crystal & space group & system & method & remark & result \\
\hline
Al2Mg3O6 & R3m & N incorporated on the O sublattice (N_O) (site 1 of 6), 16.7% N & PBE+D3(BJ) & - & net spin moment of the cell 1 μB; largest spin moment on one atom 1.010 μB \\
Ge2N4Si & Pm & Al incorporated on the Ge sublattice (Al_Ge) (site 2 of 4), 1 in 8 & PBEsol+D3(BJ) & doubtful & net spin moment of the cell 0.029 μB; largest spin moment on one atom 0.004 μB \\
15R-zinc monosulfide & - & Bi incorporated on the S sublattice (Bi_S) (site 4 of 5), 1 in 20 & r2SCAN meta-GGA & doubtful: the moment doesn't fit the electron count, so bands are partly filled on this k-mesh & net spin moment of the cell 0.778 μB; largest spin moment on one atom 0.137 μB \\
nitratine (nitrate of soda) & R-3c & Cl incorporated on the O sublattice (Cl_O), 16.7% Cl & DFT-LDA & doubtful & net spin moment of the cell 0.143 μB; largest spin moment on one atom 0.046 μB \\
BaCCd2Te & P3m1 & Br incorporated on the Te sublattice (Br_Te), 1 in 6 & DFT (PBE) & doubtful: the moment doesn't fit the electron count, so bands are partly filled on this k-mesh & net spin moment of the cell 0.778 μB; largest spin moment on one atom 0.044 μB \\
zinc-blende gallium monoarsenide & - & neutral As-on-Ga antisite (As_Ga), 54-atom cell & r2SCAN+rVV10 & doubtful & net spin moment of the cell 0.250 μB; largest spin moment on one atom 0.027 μB \\
BiFSrTe2 & - & neutral F vacancy (V_F) in a sheet, 20-atom cell & DFT (PBEsol) & doubtful: the moment doesn't fit the electron count, so bands are partly filled on this k-mesh & net spin moment of the cell 0.778 μB; largest spin moment on one atom 0.040 μB \\
α-plumbous fluoride & Pnma & Au incorporated on the Pb sublattice (Au_Pb), 1 in 8 & DFT-LDA & - & net spin moment of the cell 1 μB; largest spin moment on one atom 0.564 μB \\
AsGa6P5 & P3m1 & neutral P vacancy (V_P) (site 3 of 5), 36-atom cell & MS2 & doubtful & net spin moment of the cell 0.500 μB; largest spin moment on one atom 0.046 μB \\
InO7ScSi2 & C2 & Sb incorporated on the Si sublattice (Sb_Si), 1 in 6 & DFT (PBE) & - & net spin moment of the cell 0.999 μB; largest spin moment on one atom 0.274 μB \\
Ge4Si & C2/m & neutral Ge vacancy (V_Ge) (site 1 of 4), 30-atom cell & PBE0 & doubtful & net spin moment of the cell 0.500 μB; largest spin moment on one atom 0.140 μB \\
AlCu3In2O6 & C2/m & Zn incorporated on the In sublattice (Zn_In), 1 in 6 & DFT (PBEsol) & doubtful & net spin moment of the cell 1 μB \\
C2InV & R3m & P incorporated on the C sublattice (P_C) (next to 1 In and 3 V), 25% P & DFT (PBEsol) & doubtful: the moment doesn't fit the electron count, so bands are partly filled on this k-mesh & net spin moment of the cell 0.795 μB; largest spin moment on one atom 0.658 μB \\
CaSeO4 & I41/a & N substituting for O, 1 in 16 & DFT (PBEsol) & - & net spin moment of the cell 1 μB; largest spin moment on one atom 0.520 μB \\
Ge3N8Si3 & C2 & Sb incorporated on the Ge sublattice (Sb_Ge) (site 1 of 2), 1 in 6 & r2SCAN meta-GGA & - & net spin moment of the cell 1 μB; largest spin moment on one atom 0.151 μB \\
Pb2ZrTiO6 & P4mm & P substituting for O (next to 1 Zr), 8.33% P & DFT (PBEsol) & doubtful: the moment doesn't fit the electron count, so bands are partly filled on this k-mesh & net spin moment of the cell 0.747 μB; largest spin moment on one atom 0.233 μB \\
orthorhombic silicon(IV) sulfide & - & In incorporated on the Si sublattice (In_Si), 1 in 16 & PBE+D3(BJ) & doubtful: the moment doesn't fit the electron count, so bands are partly filled on this k-mesh & net spin moment of the cell 0.626 μB; largest spin moment on one atom 0.038 μB \\
Ge5N8Si & Pm & neutral Ge vacancy (V_Ge) (site 1 of 5), 28-atom cell & PBE+D3(BJ) & - & net spin moment of the cell 4 μB; largest spin moment on one atom 0.609 μB \\
GaIn2N3 & C2/m & neutral Ga vacancy (V_Ga), under +2.25% of biaxial strain in the (10-10) plane ({211} on the underlying cubic axes), 24-atom cell & DFT (PBE) & doubtful: the moment doesn't fit the electron count, so bands are partly filled on this k-mesh & net spin moment of the cell 2.038 μB; largest spin moment on one atom 0.320 μB \\
potassium germanium fluoride (K2GeF6) & P-3 & neutral K vacancy (V_K), 27-atom cell & DFT (PBEsol) & - & net spin moment of the cell 1 μB; largest spin moment on one atom 0.050 μB \\
cadmium metastannate (CdSnO3) & C2/m & N incorporated on the O sublattice (N_O) (next to 3 Cd and 1 Sn), 16.7% N & mBJ & - & net spin moment of the cell 1 μB; largest spin moment on one atom 0.747 μB \\
In2Sc2Cd2O7N & Pm & middle pair & DFT (PBEsol) & - & net spin moment of the cell 2 μB; largest spin moment on one atom 0.542 μB; interaction energy of the pair (negative for attraction) 0.110 eV \\
In2N5Sc2Y & Cm & neutral Sc vacancy (V_Sc) (site 2 of 2), 30-atom cell & DFT (PBEsol) & doubtful: the moment doesn't fit the electron count, so bands are partly filled on this k-mesh & net spin moment of the cell 1.596 μB; largest spin moment on one atom 0.198 μB \\
Br2NbSSe & C2/m & Sb incorporated on the S sublattice (Sb_S), 1 in 6 & r2SCAN meta-GGA & - & net spin moment of the cell 0.999 μB; largest spin moment on one atom 0.437 μB \\